Calculated properties

r2SCAN meta-GGA predicts that BeMgGe (P4/nmm, No. 129) has a total magnetic moment per atom of 0.00 μB per atom.